First-principles data

We ran r2SCAN+rVV10 on Cu2WTe4 [I-42m, No. 121] and found that its bulk elastic modulus is 26 GPa. We ran DFT (r2SCAN) on B1 lithium hydride and found that its bulk elastic modulus is 36 GPa. When it is measured, the bulk modulus is 33.8 GPa (polycrystal, 298 K, isothermal, 6Li isotope, Murnaghan fit, static compression). When HfOsSi [Ima2, No. 46] is calculated with DFT (r2SCAN), the bulk elastic modulus is 237 GPa. We ran r2SCAN+rVV10 on Sc4SbTe3 [I4/mmm, No. 139] and found that its bulk elastic modulus is 70 GPa. We ran DFT (r2SCAN) on Sr2RuTaO6 [P21/c, No. 14] and found that its bulk elastic modulus is 185 GPa. When BaZnSbF [P4/nmm, No. 129] is calculated with DFT (r2SCAN), the bulk elastic modulus is 47 GPa. We ran r2SCAN+rVV10 on Hf2Se (dihafnium selenide) [Pnnm, No. 58] and found that its bulk elastic modulus is 137 GPa. We ran r2SCAN+rVV10 on Zn2As2O7 (zinc pyroarsenate) [C2/c, No. 15] and found that its bulk elastic modulus is 79 GPa. When Ta4FeGe [P4/mcc, No. 124] is calculated with DFT (r2SCAN), the bulk elastic modulus is 213 GPa. When Gd2Ni2O5 [C2/c, No. 15] is calculated with DFT (r2SCAN), the bulk elastic modulus is 167 GPa. When PdTeI2 [P-1, No. 2] is calculated with r2SCAN+rVV10, the bulk elastic modulus is 21 GPa. We ran DFT (r2SCAN) on Sr2Co2Ge2N [C2/m, No. 12] and found that its bulk elastic modulus is 62 GPa.